Calculated properties

Within r2SCAN+rVV10, B₂CeOsRu₂(100) (#65) is found to have a work function of 4.12 eV. Within PBE, AuBaSi(112̄0) (#187) is found to have a work function of 3.09 eV.